Simulation summary

r2SCAN meta-GGA run on CsBiSSe (R3m) finished: hole mass (harmonic mean over directions) = 0.776 m_e